Computed values

With DFT (r2SCAN), we obtain for ZrSc7Bi4 (I-42m) (on the lattice of ZrSc7Sb4) (remark: without LO-TO splitting) a top optical phonon of 279 cm-1.
With DFT (r2SCAN), we obtain for TiVGe (P4/nmm) a density of states within about 0.4 eV of the Fermi level of 0.553 states/eV per atom.
Calculations on MgLa2SnO6 (R-3) (uniaxial strain ε = +2.4% along [0001]) with DFT (r2SCAN) yield a volume of 13.1 Å³/atom.
Calculations on Ca3Cd2 (Immm) with PET-OMAD-S (machine-learned potential) yield an energy of formation of -0.26 eV/atom.